| Formula | System | Functional | Remark | Result |
|---|---|---|---|---|
| MoCl4 adsorbed on Mo(321) precovered with 5.4 Si per nm² | 1.11 nm² cell | rev-vdW-DF2 | it may split as it lands | shortest bond from adsorbate Mo to surface Si 2.52 Å; shortest bond from adsorbate Mo to surface Mo 2.79 Å; shortest bond from adsorbate Cl to surface Si 2.21 Å; shortest bond from adsorbate Cl to surface Mo 2.46 Å; longest Mo-Cl bond length within the adsorbate 2.64 Å |
| MoF5 adsorbed on Si-terminated Mo3Si(110) precovered with 17.7 Si per nm² | 1.35 nm² cell | rev-vdW-DF2 | the surface itself rearranges; the search may have missed a lower arrangement of the layer | shortest bond from adsorbate Mo to surface Si 2.44 Å; shortest bond from adsorbate F to surface Si 1.74 Å; longest Mo-F bond length within the adsorbate 2.29 Å |